InGaZnO4 (amorphous), O atom (bonded to 2 In and 2 Zn at 1.99 to 2.22 Å), defect-free, quenched sample 4 by r²SCAN (remark: such values missed their lab check; a learned potential made the glass) → ¹⁷O quadrupole coupling constant (C_Q) 1.88 MHz, ηQ 0.76